When interstitially dissolved carbon at the asymmetric 64° boundary between (8 9̄ 1 12) and (3 2 5̄ 1̄8) facing planes in hcp ruthenium (site no. 78 of 106 in order of increasing energy from a machine-learning potential, 0.8 solutes per nm²) is calculated with PBEsol (remark: not checked against measurements; it moved off that site as it relaxed), the energy of segregation from the most favorable bulk Ru site (negative for exothermic segregation) is -0.64 eV.